Computed values

low-density amorphous structure of InGaZnO$_{4}$ at 4.75 grams per cubic centimetre, O atom (bonded to 1 In and 2 Ga; 3.95 Å from the defect) at interstitial H (charge +1; as a hydroxyl; nearest metals In at 2.8 Å, In at 2.8 Å, Ga at 2.8 Å, In at 2.9 Å and Ga at 2.9 Å)
functional: r²SCAN
remark: such values missed their lab check; a learned potential made the glass
quadrupole coupling C_Q of ¹⁷O: 4.64 MHz
field-gradient asymmetry η: 0.69